Simulation summary

1. orthorhombic Sr5As4 (#64): r2SCAN+rVV10 Pugh's ductility index (B/G) 1.67, longitudinal acoustic velocity 4.12 km s⁻¹, S-wave velocity VS 2.38 km s⁻¹, average elastic wave velocity vm 2.64 km s⁻¹, Debye temperature (ΘD) 254 K, minimum lattice thermal conductivity κ_min 0.52 W m-1 K-1
2. Ti4Ni3Pd2 (C2/m): DFT-r2SCAN (remark: metallic, and in good metals electrons carry most of the heat) Pugh's ductility index (B/G) 3.29, longitudinal acoustic velocity 5.56 km s⁻¹, S-wave velocity VS 2.59 km s⁻¹, average elastic wave velocity vm 2.91 km s⁻¹, Debye temperature (ΘD) 361 K, minimum lattice thermal conductivity κ_min 1.0 W m-1 K-1
3. LaYSc2Co (P4/mmm): DFT-r2SCAN (remark: metallic, and in good metals electrons carry most of the heat) Pugh's ductility index (B/G) 1.78, longitudinal acoustic velocity 4.65 km s⁻¹, S-wave velocity VS 2.64 km s⁻¹, average elastic wave velocity vm 2.93 km s⁻¹, Debye temperature (ΘD) 293 K, minimum lattice thermal conductivity κ_min 0.62 W m-1 K-1
4. rhombohedral Y3Mg2CrS8 (#166): DFT-r2SCAN Pugh's ductility index (B/G) 2.53, longitudinal acoustic velocity 5.72 km s⁻¹, S-wave velocity VS 2.91 km s⁻¹, average elastic wave velocity vm 3.26 km s⁻¹, Debye temperature (ΘD) 341 K, minimum lattice thermal conductivity κ_min 0.79 W m-1 K-1
5. MgPd4Bi (C2/m): DFT-r2SCAN (remark: metallic, and in good metals electrons carry most of the heat) Pugh's ductility index (B/G) 4.60, longitudinal acoustic velocity 3.86 km s⁻¹, S-wave velocity VS 1.59 km s⁻¹, average elastic wave velocity vm 1.79 km s⁻¹, Debye temperature (ΘD) 208 K, minimum lattice thermal conductivity κ_min 0.60 W m-1 K-1
6. TbAuAl (Pnma): DFT-r2SCAN (remark: metallic, and in good metals electrons carry most of the heat) Pugh's ductility index (B/G) 2.08, longitudinal acoustic velocity 4.05 km s⁻¹, S-wave velocity VS 2.19 km s⁻¹, average elastic wave velocity vm 2.45 km s⁻¹, Debye temperature (ΘD) 265 K, minimum lattice thermal conductivity κ_min 0.62 W m-1 K-1
7. orthorhombic W3FeB4 (#25): DFT-r2SCAN (remark: metallic, and in good metals electrons carry most of the heat) Pugh's ductility index (B/G) 1.62, longitudinal acoustic velocity 6.57 km s⁻¹, S-wave velocity VS 3.82 km s⁻¹, average elastic wave velocity vm 4.24 km s⁻¹, Debye temperature (ΘD) 588 K, minimum lattice thermal conductivity κ_min 1.7 W m-1 K-1
8. tetragonal Na4UMo4O16 (#88): r2SCAN+U Pugh's ductility index (B/G) 2.42, longitudinal acoustic velocity 4.15 km s⁻¹, S-wave velocity VS 2.14 km s⁻¹, average elastic wave velocity vm 2.40 km s⁻¹, Debye temperature (ΘD) 289 K, minimum lattice thermal conductivity κ_min 0.77 W m-1 K-1
9. rhombohedral SrY3Rh8 (#160): DFT-r2SCAN (remark: metallic, and in good metals electrons carry most of the heat) Pugh's ductility index (B/G) 2.64, longitudinal acoustic velocity 5.03 km s⁻¹, S-wave velocity VS 2.53 km s⁻¹, average elastic wave velocity vm 2.83 km s⁻¹, Debye temperature (ΘD) 323 K, minimum lattice thermal conductivity κ_min 0.82 W m-1 K-1
10. rhombohedral SrPtF6 (#166): DFT-r2SCAN Pugh's ductility index (B/G) 2.70, longitudinal acoustic velocity 4.00 km s⁻¹, S-wave velocity VS 1.99 km s⁻¹, average elastic wave velocity vm 2.23 km s⁻¹, Debye temperature (ΘD) 281 K, minimum lattice thermal conductivity κ_min 0.79 W m-1 K-1
11. rhombohedral AuSbTe2 (#166): r2SCAN+rVV10 (remark: metallic, and in good metals electrons carry most of the heat) Pugh's ductility index (B/G) 2.97, longitudinal acoustic velocity 3.42 km s⁻¹, S-wave velocity VS 1.65 km s⁻¹, average elastic wave velocity vm 1.85 km s⁻¹, Debye temperature (ΘD) 184 K, minimum lattice thermal conductivity κ_min 0.42 W m-1 K-1
12. orthorhombic Ga3AsTe3 (#31): r2SCAN+rVV10 Pugh's ductility index (B/G) 1.59, longitudinal acoustic velocity 3.67 km s⁻¹, S-wave velocity VS 2.15 km s⁻¹, average elastic wave velocity vm 2.38 km s⁻¹, Debye temperature (ΘD) 232 K, minimum lattice thermal conductivity κ_min 0.48 W m-1 K-1
13. hexagonal Sc3Cu2Ag3 (#189): DFT-r2SCAN (remark: metallic, and in good metals electrons carry most of the heat) Pugh's ductility index (B/G) 2.51, longitudinal acoustic velocity 4.55 km s⁻¹, S-wave velocity VS 2.32 km s⁻¹, average elastic wave velocity vm 2.60 km s⁻¹, Debye temperature (ΘD) 296 K, minimum lattice thermal conductivity κ_min 0.75 W m-1 K-1
14. tetragonal Fe2NiRh9 (#123): DFT-r2SCAN (remark: metallic, and in good metals electrons carry most of the heat) Pugh's ductility index (B/G) 2.04, longitudinal acoustic velocity 5.99 km s⁻¹, S-wave velocity VS 3.27 km s⁻¹, average elastic wave velocity vm 3.64 km s⁻¹, Debye temperature (ΘD) 457 K, minimum lattice thermal conductivity κ_min 1.2 W m-1 K-1
15. SrYAgSe3 (Cmcm): r2SCAN+rVV10 Pugh's ductility index (B/G) 2.79, longitudinal acoustic velocity 3.67 km s⁻¹, S-wave velocity VS 1.81 km s⁻¹, average elastic wave velocity vm 2.03 km s⁻¹, Debye temperature (ΘD) 206 K, minimum lattice thermal conductivity κ_min 0.47 W m-1 K-1
16. triclinic CuWO4: DFT-r2SCAN Pugh's ductility index (B/G) 2.06, longitudinal acoustic velocity 5.00 km s⁻¹, S-wave velocity VS 2.72 km s⁻¹, average elastic wave velocity vm 3.03 km s⁻¹, Debye temperature (ΘD) 404 K, minimum lattice thermal conductivity κ_min 1.2 W m-1 K-1
17. monoclinic InSe (C2/m): r2SCAN+rVV10 Pugh's ductility index (B/G) 1.70, longitudinal acoustic velocity 3.02 km s⁻¹, S-wave velocity VS 1.73 km s⁻¹, average elastic wave velocity vm 1.93 km s⁻¹, Debye temperature (ΘD) 192 K, minimum lattice thermal conductivity κ_min 0.40 W m-1 K-1; vs experimental value: InSe (hexagonal): Debye temperature 190 K
18. hexagonal Rb3Al2H9 (#194): DFT-r2SCAN Pugh's ductility index (B/G) 1.62, longitudinal acoustic velocity 3.61 km s⁻¹, S-wave velocity VS 2.10 km s⁻¹, average elastic wave velocity vm 2.33 km s⁻¹, Debye temperature (ΘD) 276 K, minimum lattice thermal conductivity κ_min 0.69 W m-1 K-1
19. PrMg2 (Fd-3m): DFT-r2SCAN (remark: metallic, and in good metals electrons carry most of the heat) Pugh's ductility index (B/G) 1.91, longitudinal acoustic velocity 4.21 km s⁻¹, S-wave velocity VS 2.34 km s⁻¹, average elastic wave velocity vm 2.60 km s⁻¹, Debye temperature (ΘD) 256 K, minimum lattice thermal conductivity κ_min 0.54 W m-1 K-1
20. CsMgPO4·6H2O (F-43m): DFT-r2SCAN Pugh's ductility index (B/G) 33.3, longitudinal acoustic velocity 4.66 km s⁻¹, S-wave velocity VS 0.79 km s⁻¹, average elastic wave velocity vm 0.91 km s⁻¹, Debye temperature (ΘD) 125 K, minimum lattice thermal conductivity κ_min 0.75 W m-1 K-1
21. orthorhombic AsPO5 (#19): DFT-r2SCAN Pugh's ductility index (B/G) 1.57, longitudinal acoustic velocity 7.52 km s⁻¹, S-wave velocity VS 4.42 km s⁻¹, average elastic wave velocity vm 4.89 km s⁻¹, Debye temperature (ΘD) 650 K, minimum lattice thermal conductivity κ_min 1.8 W m-1 K-1
22. Rh5GaAl2 (Pbam): DFT-r2SCAN (remark: metallic, and in good metals electrons carry most of the heat) Pugh's ductility index (B/G) 2.20, longitudinal acoustic velocity 6.04 km s⁻¹, S-wave velocity VS 3.21 km s⁻¹, average elastic wave velocity vm 3.59 km s⁻¹, Debye temperature (ΘD) 448 K, minimum lattice thermal conductivity κ_min 1.2 W m-1 K-1
23. cubic Y4RuAg (#216): DFT-r2SCAN (remark: metallic, and in good metals electrons carry most of the heat) Pugh's ductility index (B/G) 3.19, longitudinal acoustic velocity 3.72 km s⁻¹, S-wave velocity VS 1.75 km s⁻¹, average elastic wave velocity vm 1.97 km s⁻¹, Debye temperature (ΘD) 199 K, minimum lattice thermal conductivity κ_min 0.46 W m-1 K-1
24. Ta4VFe3 (Pmmm): DFT-r2SCAN (remark: metallic, and in good metals electrons carry most of the heat) Pugh's ductility index (B/G) 2.89, longitudinal acoustic velocity 4.76 km s⁻¹, S-wave velocity VS 2.32 km s⁻¹, average elastic wave velocity vm 2.60 km s⁻¹, Debye temperature (ΘD) 317 K, minimum lattice thermal conductivity κ_min 0.88 W m-1 K-1
25. triclinic C6H11BrN2O (#2): r2SCAN+rVV10 Pugh's ductility index (B/G) 2.37, longitudinal acoustic velocity 3.47 km s⁻¹, S-wave velocity VS 1.80 km s⁻¹, average elastic wave velocity vm 2.02 km s⁻¹, Debye temperature (ΘD) 284 K, minimum lattice thermal conductivity κ_min 0.88 W m-1 K-1
26. rhombohedral Sr3La2CoFe4O15 (#166): r2SCAN+U (remark: metallic, and in good metals electrons carry most of the heat) Pugh's ductility index (B/G) 1.76, longitudinal acoustic velocity 7.07 km s⁻¹, S-wave velocity VS 4.02 km s⁻¹, average elastic wave velocity vm 4.47 km s⁻¹, Debye temperature (ΘD) 588 K, minimum lattice thermal conductivity κ_min 1.6 W m-1 K-1
27. MgFeRhO4 (P4122): r2SCAN+U Pugh's ductility index (B/G) 3.14, longitudinal acoustic velocity 6.94 km s⁻¹, S-wave velocity VS 3.28 km s⁻¹, average elastic wave velocity vm 3.69 km s⁻¹, Debye temperature (ΘD) 495 K, minimum lattice thermal conductivity κ_min 1.5 W m-1 K-1
28. monoclinic Y6NS5 (#12): DFT-r2SCAN (remark: metallic, and in good metals electrons carry most of the heat) Pugh's ductility index (B/G) 1.61, longitudinal acoustic velocity 6.15 km s⁻¹, S-wave velocity VS 3.59 km s⁻¹, average elastic wave velocity vm 3.98 km s⁻¹, Debye temperature (ΘD) 436 K, minimum lattice thermal conductivity κ_min 1.0 W m-1 K-1
29. monoclinic GaCrO3 (#15): r2SCAN+U Pugh's ductility index (B/G) 2.37, longitudinal acoustic velocity 7.50 km s⁻¹, S-wave velocity VS 3.89 km s⁻¹, average elastic wave velocity vm 4.36 km s⁻¹, Debye temperature (ΘD) 592 K, minimum lattice thermal conductivity κ_min 1.8 W m-1 K-1
30. monoclinic La3Au4Al7 (#12): DFT-r2SCAN (remark: metallic, and in good metals electrons carry most of the heat) Pugh's ductility index (B/G) 1.82, longitudinal acoustic velocity 4.48 km s⁻¹, S-wave velocity VS 2.52 km s⁻¹, average elastic wave velocity vm 2.81 km s⁻¹, Debye temperature (ΘD) 304 K, minimum lattice thermal conductivity κ_min 0.70 W m-1 K-1
31. BaPdBi2 (Cmmm): r2SCAN+rVV10 (remark: metallic, and in good metals electrons carry most of the heat) Pugh's ductility index (B/G) 2.61, longitudinal acoustic velocity 2.94 km s⁻¹, S-wave velocity VS 1.48 km s⁻¹, average elastic wave velocity vm 1.66 km s⁻¹, Debye temperature (ΘD) 158 K, minimum lattice thermal conductivity κ_min 0.34 W m-1 K-1
32. Sc5CuGa4 (P4/mmm): DFT-r2SCAN (remark: metallic, and in good metals electrons carry most of the heat) Pugh's ductility index (B/G) 2.17, longitudinal acoustic velocity 5.20 km s⁻¹, S-wave velocity VS 2.78 km s⁻¹, average elastic wave velocity vm 3.11 km s⁻¹, Debye temperature (ΘD) 351 K, minimum lattice thermal conductivity κ_min 0.86 W m-1 K-1